{"formula": "Nb3TiSe6", "sg": "P6322", "xc": "HSE06 hybrid DFT", "calculated minimum direct band gap [eV]": 0.54}
{"formula": "NpCdK2Se4", "sg": "P2/m", "xc": "HSE06 hybrid DFT", "calculated minimum direct band gap [eV]": 2.03}
{"formula": "C4H8ClN3O", "sg": "P21/c", "xc": "HSE06 hybrid DFT", "calculated minimum direct band gap [eV]": 5.40, "calculated E_g (with SOC) [eV]": 5.40}
{"formula": "CuCsO2", "sg": "Cmcm", "xc": "HSE06 hybrid DFT", "calculated minimum direct band gap [eV]": 3.29, "calculated E_g (with SOC) [eV]": 3.02}
{"formula": "KTlWF6", "sg": "P-31c", "xc": "HSE06 hybrid DFT", "calculated minimum direct band gap [eV]": 2.02}
{"formula": "CdYLiCl6", "sg": "P-31c", "xc": "HSE06 hybrid DFT", "calculated minimum direct band gap [eV]": 5.67, "calculated E_g (with SOC) [eV]": 5.66}
{"formula": "ZnBaF4", "sg": "Cmc21", "xc": "HSE06 hybrid DFT", "calculated minimum direct band gap [eV]": 7.14, "calculated E_g (with SOC) [eV]": 7.13}
{"formula": "TiCeBa3S6", "sg": "R-3c", "xc": "HSE06 hybrid DFT", "calculated minimum direct band gap [eV]": 2.09}
{"formula": "SnY2Na2S6", "sg": "C2/m", "xc": "HSE06 hybrid DFT", "calculated minimum direct band gap [eV]": 2.58, "calculated E_g (with SOC) [eV]": 2.33, "calculated minimum direct band gap with spin-orbit coupling [eV]": 2.58}
{"formula": "PaCeO4", "sg": "I41/amd", "xc": "HSE06 hybrid DFT", "calculated minimum direct band gap [eV]": 1.41}
{"formula": "AcNaFr2F6", "sg": "Fm-3m", "xc": "HSE06 hybrid DFT", "calculated minimum direct band gap [eV]": 8.00, "calculated E_g (with SOC) [eV]": 7.48, "calculated minimum direct band gap with spin-orbit coupling [eV]": 7.64}
{"formula": "SiSe2", "sg": "I-42d", "xc": "HSE06 hybrid DFT", "calculated minimum direct band gap [eV]": 3.33, "calculated E_g (with SOC) [eV]": 3.23, "experimental value": "SiSe2 (phase not stated): band gap = 2.4 eV"}
{"formula": "ZrNp3Rb2O12", "sg": "R-3m", "xc": "HSE06 hybrid DFT", "calculated minimum direct band gap [eV]": 3.51}
{"formula": "Ac3PdO6", "sg": "P-1", "xc": "HSE06 hybrid DFT", "calculated minimum direct band gap [eV]": 1.38}
{"formula": "C14H18N2OS", "sg": "P-1", "xc": "HSE06 hybrid DFT", "calculated minimum direct band gap [eV]": 4.34, "calculated E_g (with SOC) [eV]": 4.24}
{"formula": "Pt2CdK2O6", "sg": "C2/m", "xc": "r2SCAN meta-GGA", "calculated minimum direct band gap [eV]": 2.13, "calculated E_g (with SOC) [eV]": 1.88}